## C in Fd-3m, Be on C's site next to Be on C's site, charge +1, spin 1/2, about Cs symmetry
PBEsol on HSE06 geometries results
integrated spin density summed over all Be sites: 0.09 electrons
integrated spin density summed over all C sites: 0.91 electrons